DFT results

ωB97X-D3(BJ) run on gas-phase reaction RuCl2(CO)3 + N2H4 → Ru(NH2NH)Cl(CO)3 + HCl finished: length of the reacting Ru–Cl bond in the first reactant = 2.31 angstrom, Mayer bond order in reactant 1 of the Ru–Cl bond involved in the reaction = 0.95, Hirshfeld charge q_Ru in reactant 1 = 0.39 e, reacting H-N bond distance in reactant 2 = 1.02 angstrom, Mayer bond order of the second reactant's reacting hydrogen–nitrogen bond = 0.99